First-principles data

crystal	symmetry	theory	result	experimental value
CeRhIn5	P4/mmm	PBEsol	E_form -0.46 eV per atom	-
C14 Laves phase TaFe2	-	PBEsol	lattice parameter a 4.699 Å; c-axis lattice parameter 7.737 Å	a = 4.816, c = 7.868 Å (C14)